- rhombohedral In<sub>5</sub>Ga<sub>2</sub>As<sub>7</sub> in R3m: r²SCAN (remark: doubtful: the gap is so narrow that the bands may be crossed or inverted) calculated E<sub>g</sub>^dir 0.053 eV